crystal	symmetry	system	method	remark	result	experiment
Y5Ru2Ga	Fmmm	Cd substituting for Ga, 1 in 4	r2SCAN+SOC	-	near-Fermi-level density of states (DOS, window half-width ≈ 0.4 eV) 0.704 states/eV per atom	-
ordered ScTe<sub>0.5</sub>Se<sub>0.5</sub>	R3m, no. 160	iodine-on-tellurium substitution, 25% I	PBEsol	-	near-Fermi-level density of states (DOS, window half-width ≈ 0.4 eV) 0.594 states/eV per atom	-
GeIrNi<sub>2</sub>	P4/mmm, no. 123	copper-on-iridium substitution, 1 in 8	AM05	-	near-Fermi-level density of states (DOS, window half-width ≈ 0.4 eV) 0.836 states/eV per atom	-
GeTiV	P4/nmm, no. 129	-	OFR2	-	near-Fermi-level density of states (DOS, window half-width ≈ 0.4 eV) 0.606 states/eV per atom	-
CuIr<sub>2</sub>Si<sub>3</sub>Sr<sub>2</sub>	Amm2, no. 38	-	rMS-RPBEl	-	near-Fermi-level density of states (DOS, window half-width ≈ 0.4 eV) 0.401 states/eV per atom	-
CoPtSi	F-43m, no. 216	neutral silicon antisite on the platinum site, 24-atom cell	r2SCAN	-	near-Fermi-level density of states (DOS, window half-width ≈ 0.4 eV) 0.391 states/eV per atom	-
cubic iron(II,III) oxide	-	-	PBEsol	doubtful: the cells may be in different spin or electronic states, so their differences needn't come from the stated change	near-Fermi-level density of states (DOS, window half-width ≈ 0.4 eV) 0.861 states/eV per atom; spin polarization around the Fermi energy -94.00 %; maximum local spin moment 3.148 μ_B	ordered moment = 3.7 μB (powder, for Fe, 298 K, B (octahedral) site, room temperature uncertain)
Co<sub>4</sub>CuNb	F-43m, no. 216	-	r2SCAN+rVV10	-	near-Fermi-level density of states (DOS, window half-width ≈ 0.4 eV) 0.966 states/eV per atom; spin polarization around the Fermi energy -48.66 %; maximum local spin moment 1.662 μ_B	-
Y2Sc2O	P4/mmm	neutral Sc-on-Y antisite, 30-atom cell	rev-vdW-DF2	-	near-Fermi-level density of states (DOS, window half-width ≈ 0.4 eV) 1.161 states/eV per atom	-
W2NCl8	P-1	-	rVV10	-	near-Fermi-level density of states (DOS, window half-width ≈ 0.4 eV) 0.618 states/eV per atom	-
NaMo6Se8	R-3	neutral Se vacancy (next to 4 Mo), 30-atom cell	PBEsol	-	near-Fermi-level density of states (DOS, window half-width ≈ 0.4 eV) 0.513 states/eV per atom	-
Co<sub>2</sub>Fe<sub>9</sub>Pt	P4/mmm, no. 123	manganese-on-cobalt substitution, 1 in 4	HSE03	-	near-Fermi-level density of states (DOS, window half-width ≈ 0.4 eV) 0.384 states/eV per atom; spin polarization around the Fermi energy -48.02 %; total magnetization of the cell 61.75 μ_B; maximum local spin moment 3.527 μ_B	-
Mg<sub>2</sub>PtSr	R3m, no. 160	indium-on-magnesium substitution (site 2 of 2), 25% In	rev-vdW-DF2	-	near-Fermi-level density of states (DOS, window half-width ≈ 0.4 eV) 0.523 states/eV per atom	-
CNTi<sub>6</sub>	P-31c, no. 163	neutral nitrogen self-interstitial, 48-atom cell	HSE06	-	near-Fermi-level density of states (DOS, window half-width ≈ 0.4 eV) 0.521 states/eV per atom	-
Pt<sub>2</sub>S<sub>3</sub>Se<sub>5</sub>Ti<sub>2</sub>	Pm, no. 6	neutral platinum vacancy defect (site 2 of 2), 24-atom cell	LDA	-	near-Fermi-level density of states (DOS, window half-width ≈ 0.4 eV) 0.386 states/eV per atom	-
D022 VAl3	I4/mmm	W substituting for Al (site 2 of 2), 6.67% W	PBEsol	-	near-Fermi-level density of states (DOS, window half-width ≈ 0.4 eV) 0.539 states/eV per atom	-
LaPt3B	P4mm	-	HSEsol	-	near-Fermi-level density of states (DOS, window half-width ≈ 0.4 eV) 0.117 states/eV per atom; modulus of rigidity (Hill average) 70.37 GPa; Young's modulus (Voigt–Reuss–Hill average) 188.1 GPa; C<sub>11</sub> 273.1 GPa; C<sub>12</sub> 162.9 GPa; C<sub>13</sub> 143.8 GPa	-
La4BiAs2	P21/m	-	HSE06	-	near-Fermi-level density of states (DOS, window half-width ≈ 0.4 eV) 0.604 states/eV per atom	-
AsFe<sub>3</sub>	Pm-3n, no. 223	-	r2SCAN	-	near-Fermi-level density of states (DOS, window half-width ≈ 0.4 eV) 0.554 states/eV per atom; spin polarization around the Fermi energy -32.59 %; maximum local spin moment 2.774 μ_B	-
Cu<sub>2</sub>Mg<sub>4</sub>Ni	R-3m, no. 166	-	r2SCAN+rVV10	-	near-Fermi-level density of states (DOS, window half-width ≈ 0.4 eV) 0.367 states/eV per atom	-
As<sub>2</sub>C<sub>2</sub>TaTi<sub>3</sub>	P3m1, no. 156	nitrogen-on-carbon substitution (next to 6 Ti), 1 in 8	r2SCAN	-	near-Fermi-level density of states (DOS, window half-width ≈ 0.4 eV) 0.409 states/eV per atom	-
Cr<sub>2</sub>NbPd<sub>9</sub>	P4/mmm, no. 123	neutral palladium vacancy defect (site 3 of 4), 48-atom cell	r2SCAN+rVV10	-	near-Fermi-level density of states (DOS, window half-width ≈ 0.4 eV) 0.792 states/eV per atom; spin polarization around the Fermi energy 46.63 %; total magnetization of the cell 26.72 μ_B; maximum local spin moment 3.525 μ_B	-
LiO<sub>8</sub>W<sub>2</sub>Yb	P2/c, no. 13	nitrogen-on-oxygen substitution (site 1 of 4), 1 in 32	EV93	-	near-Fermi-level density of states (DOS, window half-width ≈ 0.4 eV) 0.122 states/eV per atom	-
GaPPt<sub>5</sub>	P4/mmm, no. 123	neutral gallium antisite on the platinum site (11-fold site), 28-atom cell	r2SCAN+SOC	-	near-Fermi-level density of states (DOS, window half-width ≈ 0.4 eV) 0.318 states/eV per atom	-
AlGaSc	P-6m2, no. 187	-	HSE06	-	near-Fermi-level density of states (DOS, window half-width ≈ 0.4 eV) 0.294 states/eV per atom	-
Ag<sub>3</sub>Se<sub>3</sub>Sn	R-3, no. 148	-	optB86b-vdW	-	near-Fermi-level density of states (DOS, window half-width ≈ 0.4 eV) 0.332 states/eV per atom	-
AlB2-type niobium diboride	P6/mmm, no. 191	bromine-on-boron substitution, 25% Br	PBEsol	-	near-Fermi-level density of states (DOS, window half-width ≈ 0.4 eV) 0.449 states/eV per atom	-
Cu4Al3	R-3	-	PBEsol+D3(BJ)	-	near-Fermi-level density of states (DOS, window half-width ≈ 0.4 eV) 0.190 states/eV per atom	-
N<sub>3</sub>OTi<sub>8</sub>	C2/m, no. 12	-	LDA	-	near-Fermi-level density of states (DOS, window half-width ≈ 0.4 eV) 0.776 states/eV per atom	-
TaSn2S3Se3	P3m1	neutral Se-on-Sn antisite (site 2 of 2), 36-atom cell	r2SCAN+D3(BJ)	-	near-Fermi-level density of states (DOS, window half-width ≈ 0.4 eV) 0.231 states/eV per atom	-
Al<sub>4</sub>Co	I4/mmm, no. 139	gallium-on-aluminum substitution (12-fold site), 1 in 36	PBEsol	-	near-Fermi-level density of states (DOS, window half-width ≈ 0.4 eV) 0.438 states/eV per atom	-
IrTa	Pmma, no. 51	titanium-on-iridium substitution (site 1 of 2), 1 in 12	r2SCAN+D3(BJ)-ATM	-	near-Fermi-level density of states (DOS, window half-width ≈ 0.4 eV) 0.747 states/eV per atom	-